Calculated properties

FeTaO4 (P21/c) by r²SCAN+U -> density 7.45 g/cm³, energy above competing phases 27 meV/atom
CuAuWTe<sub>4</sub> (P-42c), temperature: 600, bands: hse06, carriers: holes, doping: 19 by AMSET without the carriers' screening of phonons (r²SCAN's bands fitted to HSE06's, with spin-orbit coupling) -> Seebeck coefficient with 10¹⁹ holes per cm³ at 600 K by AMSET 362 μV/K, peak power factor with holes at 600 K by AMSET 24.3 μW/(cm K²), peak power factor with holes at 600 K by AMSET along the best axis 26.8 μW/(cm K²), ratio of the best axis's peak power factor with holes at 600 K by AMSET to the worst axis's at that doping 1.4, peak figure of merit with holes at 600 K for an assumed lattice 0.74
Mn<sub>4</sub>Sb<sub>2</sub>S<sub>7</sub> (P-1) by r²SCAN+rVV10 -> bulk modulus 63 GPa
MgIn (P4/mmm), (1 1 0) surface plane by r²SCAN+rVV10 -> surface energy 0.78 J/m2
CdGe6Te7 (R3m) by r²SCAN+rVV10 -> bulk modulus 40 GPa
Gd2S3-type Y2O3 (Pnma) by r2SCAN -> density 5.86 g/cm³, energy above competing phases 101 meV/atom, cohesive energy 7.12 eV/atom; vs measured: Y2O3 (Ia-3): cohesive energy 6.92 eV per atom; Y2O3 (bcc, Ia-3): density 5.03 g/cm³
LiTiPdIn (F-43m) by r2SCAN -> formation energy -0.52 eV/atom
NaSrAlTiO<sub>5</sub> (C2) by r2SCAN -> formation energy -3.09 eV/atom